Computed values

- bare (110)-oriented molybdenum surface, N atom (bonded to 2 C and Zr) of intact adsorbed Zr(NMe2)4, adsorption density 0.89 nm⁻²: r2SCAN ΔSCF on r2SCAN+rVV10 geometries (remark: not checked against measurements) initial-state part of the N 1s shift (relative to N bonded to 2 C and Zr in gaseous Zr(NMe2)4, after adding the adsorbate-free surface's work function) 1.63 eV
- Si3N4/Al0.25Ga0.75N system (polar Al0.25Ga0.75N orientations), N atom (bonded to 3 Si at 1.61 to 1.73 Å; 3.4 Å from the defect's centre; 5.6 Å into the amorphous Si3N4 from the interface at the N face (000-1) of Al0.25Ga0.75N) at an N vacancy (charge 0; spin moment 1 μB; 3.4 Å into the amorphous Si3N4 from the interface at the metal face (0001) of Al0.25Ga0.75N) in a stack: PBEsol ΔSCF on HSE06 geometries (remark: atoms' shifts narrowly missed their lab check; one small model of the interface; includes this model's interface dipole) initial-state contribution to the N 1s core-level shift relative to the mean line position inside defect-free Al0.25Ga0.75N -1.10 eV, N 1s core-level shift due to final-state screening, measured from the interior average of the Al0.25Ga0.75N with the defect absent 0.94 eV
- (2×2) phase of fcc-site O on Ir(111) at 1/4 ML coverage, N atom (bonded to 2 C and Zr; N-C 1.45 Å, N-Zr 2.11 Å) of intact adsorbed ZrCp(NMe2)3, adsorption density 0.98 nm⁻²: r2SCAN ΔSCF on r2SCAN+rVV10 geometries (remark: not checked against measurements) initial-state part of the N 1s shift (relative to N bonded to 2 C and Zr in gaseous ZrCp(NMe2)3, after adding the adsorbate-free surface's work function) 1.77 eV
- SiO2-covered Si3N4 (model 2), N atom (bonded to 3 Si at 1.71 to 1.78 Å; 1.8 Å from the defect's centre; 0.6 Å into the amorphous Si3N4 from the interface) at a Si dangling bond (backed by three N) (charge 0; spin moment 1 μB; 2.3 Å into the amorphous Si3N4 from the interface) in a stack: PBEsol ΔSCF on HSE06 geometries (remark: atoms' shifts narrowly missed their lab check; one small model of the interface) N 1s initial-state shift referenced to the same atom without the defect 0.03 eV, final-state term of ΔEB(N 1s) relative to the same atom in the defect-free model -0.11 eV
- dehydrated amorphous SiO2 with strained, exposed Si sites and 1.4 free OH/nm², N atom (bonded to H, N and C) of intact adsorbed benzotriazole, adsorption density 0.69 nm⁻²: r2SCAN ΔSCF on r2SCAN+rVV10 geometries (remark: not checked against measurements; one small patch, and a learned potential made the glass; the surface is metastable, as it has a lower form) initial-state part of the N 1s shift (relative to N bonded to H, C and N in gaseous benzotriazole) 2.53 eV
- O-terminated TiN(111) (1 ML of O on the sites of the next N layer, with H on one third of the O atoms), N atom (in N2, which has no bond to the surface; bonded to N; accepting an H bond from O; one of 2 alike) of reacted N2O (split into N2 (with no bond to the surface) and O (on Ti)), adsorption density 1.08 nm⁻²: r2SCAN ΔSCF on r2SCAN+rVV10 geometries (remark: its lab check passed, but had no case like this; an idealized termination; other products may be lower) initial-state contribution to the substrate-referenced nitrogen 1s binding-energy shift 2.35 eV
- Si3N4 on the polar faces of GaN, N atom (bonded to 2 Si at 1.61 to 1.64 Å with an angle of 142°; 2.7 Å from the defect's centre; 3.5 Å into the amorphous Si3N4 from the interface at the Ga face (0001) of GaN) at an N vacancy (charge 0; spin moment 1 μB; 5.1 Å into the amorphous Si3N4 from the interface at the Ga face (0001) of GaN) in a stack: PBEsol ΔSCF on HSE06 geometries (remark: atoms' shifts narrowly missed their lab check; one small model of the interface; includes a wider rearrangement of the stack; atoms move off their sites) N 1s initial-state shift referenced to the same atom without the defect -1.47 eV, final-state term of ΔEB(N 1s) relative to the same atom in the defect-free model -0.46 eV
- bare (111)-oriented copper surface, N atom (bonded to H and 2 C) of intact adsorbed imidazole, adsorption density 1.14 nm⁻²: r2SCAN ΔSCF on r2SCAN+rVV10 geometries (remark: not checked against measurements) initial-state part of the N 1s shift (relative to N bonded to H and 2 C in gaseous imidazole, after adding the adsorbate-free surface's work function) 2.11 eV
- clean (100) surface of germanium with p(2×2) ordering of buckled dimers, N atom (in N2, which has no bond to the surface; bonded to N; one of 2 alike) of reacted N2O (split into N2 (with no bond to the surface) and O (on Ge)), adsorption density 0.78 nm⁻²: r2SCAN ΔSCF on r2SCAN+rVV10 geometries (remark: not checked against measurements; other products may be lower) N 1s BE shift due to initial-state effects (reference: N attached to one N in an isolated N2O molecule) 0.58 eV
- bare (0001)-oriented ruthenium surface, N atom (bonded to 2 C and Zr) of intact adsorbed Zr(NMe2)4, adsorption density 0.99 nm⁻²: r2SCAN ΔSCF on r2SCAN+rVV10 geometries (remark: not checked against measurements) initial-state part of the N 1s shift (relative to N bonded to 2 C and Zr in gaseous Zr(NMe2)4, after adding the adsorbate-free surface's work function) 1.72 eV
- bare (111)-oriented rhodium surface, N atom (in C6H18N3Sn; bonded to 2 C and Sn) of reacted Sn(NMe2)4 (split into C6H18N3Sn (on Rh) and C2H6N (on Rh)), adsorption density 1.01 nm⁻²: r2SCAN ΔSCF on r2SCAN+rVV10 geometries (remark: not checked against measurements; other products may be lower) initial-state ΔBE of N 1s (reference: N bonded to 2 C and Sn in Sn(NMe2)4 vapor, work function of the adsorbate-free surface added) 1.63 eV
- bare NiAl(110), N atom (bonded to 2 C and Hf; one of 2 alike) of intact adsorbed HfCp(NMe2)3, coverage 1.08 per nm²: r2SCAN ΔSCF on r2SCAN+rVV10 geometries (remark: not checked against measurements) initial-state part of the N 1s shift (relative to N bonded to 2 C and Hf in gaseous HfCp(NMe2)3, after adding the adsorbate-free surface's work function) 2.12 eV
- bare (0001) β-Si3N4, surface N atom (bonded to N and Si; 0.6 Å above the adsorbate-free surface's top heavy atom) beside reacted O3 (split into O (on Si) and O2 (on N and Si)), adsorption density 0.67 nm⁻²: r2SCAN ΔSCF on r2SCAN+rVV10 geometries (remark: its lab check passed, but had no case like this; the surface is metastable, as it has a lower form; other products may be lower) initial-state contribution to the substrate-referenced nitrogen 1s binding-energy shift 2.19 eV
- pristine RuAl(110), N atom (in C8H24N4Ta; bonded to 2 C and Ta; N-C 1.45 Å, N-Ta 2.04 Å) of reacted Ta(NMe2)5 (split into C8H24N4Ta (on Al and Ru), C2H5N (on Al and Ru) and H (on Ru)), adsorption density 1.00 nm⁻²: r2SCAN ΔSCF on r2SCAN+rVV10 geometries (remark: not checked against measurements; other products may be lower) initial-state part of the N 1s shift (relative to N bonded to 2 C and Ta in gaseous Ta(NMe2)5, the mean over its unlike such atoms, after adding the adsorbate-free surface's work function) 1.78 eV
- (-111)-oriented monoclinic HfO2 after surface hydroxylation (2.3 × 10¹⁴ terminal and 2.3 × 10¹⁴ bridging OH groups/cm²), N atom (bonded to N and O) of intact adsorbed N2O, adsorption density 0.76 nm⁻²: r2SCAN ΔSCF on r2SCAN+rVV10 geometries (remark: not checked against measurements) initial-state part of the N 1s shift (relative to N bonded to N and O in gaseous N2O) 0.47 eV
- pristine AlN(10-10), surface N atom (bonded to 2 Al, and to S of the adsorbate; 0.4 Å above the adsorbate-free surface's top heavy atom) beside reacted SF6 (split into F3S (on N) and 3 × F (on Al)), adsorption density 1.08 nm⁻²: r2SCAN ΔSCF on r2SCAN+rVV10 geometries (remark: its lab check passed, but had no case like this; other products may be lower) initial-state contribution to the substrate-referenced nitrogen 1s binding-energy shift 3.63 eV